Calculated properties

[PBEsol on HSE06 geometries] β-Si3N4, vanadium-on-Si substitution, charge -2, spin 3/2, about Cs symmetry, nucleus: V with 4 N at 1.98 to 2.00 Å, part of the defect and with the most spin: Voronoi spin population of the atom = 2.296 electrons
[DD-PBE0 on HSE06 geometries] baddeleyite-type HfO2, Zr-on-Hf substitution adjacent to a Si-on-Hf substitution, charge -1, spin 1/2, about C1 symmetry, nucleus: Si with 3 O at 1.67 to 1.70 Å, part of the defect and with the most spin: Voronoi spin population of the atom = 0.607 electrons
[r2SCAN on HSE06 geometries] zircon-type HfSiO4, Si vacancy adjacent to a Ti-on-Hf substitution, charge -3, spin 1/2, about Cs symmetry, nucleus: Ti with 6 O at 1.75 to 2.39 Å, part of the defect, 3.73 Å from the atom with the most spin: Voronoi spin population of the atom = 0.002 electrons
[r2SCAN on HSE06 geometries] hexagonal La2O3 in P-3m1, Cr on La's site, charge 0, spin 3/2, about Cs symmetry, nucleus: La with 7 O at 2.34 to 2.74 Å, 3.38 Å from the atom with the most spin, mean of 3 alike: Voronoi spin population of the atom = 0.004 electrons
[PBEsol on HSE06 geometries] diamond-cubic Ge in Fd-3m, interstitial Fe, at the measured lattice, charge +1, spin 3/2, about C3v symmetry, nucleus: Fe with 10 Ge at 2.52 to 2.92 Å, part of the defect and with the most spin: Voronoi spin population of the atom = 2.457 electrons
[r2SCAN on HSE06 geometries] 4H-SiC, C vacancy adjacent to a Ga-on-Si substitution, 4H polytype, charge 0, spin 1/2, on the hexagonal site of Si and the quasi-cubic site of C, about Cs symmetry, nucleus: Si with 3 C at 1.87 to 1.91 Å, 3.19 Å from the atom with the most spin, mean of 2 alike: Voronoi spin population of the atom = 0.105 electrons
[DD-PBE0 on HSE06 geometries] wurtzite GaN in P6_3mc, No. 186, Mn-on-Ga substitution adjacent to a Cd-on-Ga substitution, charge 0, spin 3/2, about Cs symmetry, nucleus: Cd with 4 N at 2.16 to 2.26 Å, part of the defect, 3.21 Å from the atom with the most spin: Voronoi spin population of the atom = 0.003 electrons
[r2SCAN on HSE06 geometries] rutile SnO2, Ga-on-Sn substitution adjacent to a Ga-on-Sn substitution, charge -1, spin 1/2, about Cs symmetry, nucleus: Sn with 6 O at 2.06 to 2.09 Å, 4.76 Å from the atom with the most spin, mean of 2 alike: Voronoi spin population of the atom = 0.000 electrons
[r2SCAN on HSE06 geometries] wurtzite AlN in P6_3mc, No. 186, Ti-on-Al substitution adjacent to a Li-on-Al substitution, charge -2, spin 1/2, about Cs symmetry, nucleus: Ti with 4 N at 1.86 to 2.16 Å, part of the defect and with the most spin: Voronoi spin population of the atom = 0.858 electrons
[DD-PBE0 on HSE06 geometries] diamond cubic Si in Fd-3m, Sn on Si's site next to interstitial Cr, charge +1, spin 5/2, about C2v symmetry, nucleus: Si with 4 Si at 2.32 to 2.36 Å, 4.83 Å from the atom with the most spin, mean of 2 alike: Voronoi spin population of the atom = 0.018 electrons
[PBEsol on HSE06 geometries] HfZrO4 in Pc, No. 7, N-on-O substitution adjacent to an Al-on-Hf substitution, polar orthorhombic phase, Hf and Zr in alternate (001) planes, charge +3, spin 1/2, on the O site with 2 Hf and 1 Zr at a mean 2.11 Å, about C1 symmetry, nucleus: Hf with 7 O at 2.08 to 2.28 Å, 3.03 Å from the atom with the most spin: Voronoi spin population of the atom = 0.003 electrons
[HSE06] monoclinic ZrO2, Y-on-Zr substitution adjacent to a Nb-on-Zr substitution, charge -1, spin 1/2, about C1 symmetry, nucleus: Y with 7 O at 2.18 to 2.37 Å, part of the defect, 3.33 Å from the atom with the most spin: Voronoi spin population of the atom = 0.000 electrons
[PBEsol on HSE06 geometries] zinc-blende SiGe, interstitial H adjacent to a Ga-on-Si substitution, an ordered alloy, charge -1, spin 1/2, about Cs symmetry, nucleus: Ge with 4 Si at 2.39 to 2.40 Å, 5.8 Å from the atom with the most spin, mean of 2 alike (remark: this charge is never the stable one; probably depends on the cell's size): Voronoi spin population of the atom = 0.009 electrons
[r2SCAN on HSE06 geometries] alpha-Al2O3, La-on-Al substitution adjacent to a F-on-O substitution, charge 0, spin 1/2, about C1 symmetry, nucleus: F with 1 Al at 1.75 Å and 1 La at 2.22 Å, part of the defect, 2.72 Å from the atom with the most spin (remark: this charge is never the stable one): Voronoi spin population of the atom = 0.123 electrons
[PBEsol on HSE06 geometries] zinc-blende GaP, P vacancy adjacent to a N-on-P substitution, charge 0, spin 1/2, about C1 symmetry, nucleus: P with 4 Ga at 2.35 to 2.38 Å, 6.16 Å from the atom with the most spin (remark: this charge is never the stable one): Voronoi spin population of the atom = 0.024 electrons
[DD-PBE0 on HSE06 geometries] α-quartz SiO2 in P3221, Sn on Si's site next to interstitial Na, charge 0, spin 1/2, about C1 symmetry, nucleus: Sn with 4 O at 1.99 to 2.05 Å, part of the defect and with the most spin: Voronoi spin population of the atom = 0.519 electrons
[PBEsol on HSE06 geometries] cubic Y2O3 in Ia-3, No. 206, F-on-O substitution adjacent to a F-on-O substitution, charge +1, spin 1/2, about C1 symmetry, nucleus: F with 4 Y at 2.28 to 2.49 Å, part of the defect, 2.32 Å from the atom with the most spin (remark: this charge is never the stable one): Voronoi spin population of the atom = 0.085 electrons
[r2SCAN on HSE06 geometries] cubic diamond (C), substitutional Mn, charge 0, spin 1/2, about D2d symmetry, nucleus: C with 4 C at 1.54 Å, 3.57 Å from the atom with the most spin, mean of 2 alike: Voronoi spin population of the atom = 0.000 electrons
[HSE06] sinoite (Si2N2O), Mn-on-Si substitution, charge 0, spin 3/2, about C1 symmetry, nucleus: Si with 1 O at 1.62 Å and 3 N at 1.71 to 1.73 Å, 3.03 Å from the atom with the most spin: Voronoi spin population of the atom = 0.009 electrons, atomic s spin population ρs (PAW sphere) = 0.002 electrons, site-projected net spin of p character (PAW sphere) = 0.004 electrons, d-orbital spin population in the atom's PAW sphere = 0.002 electrons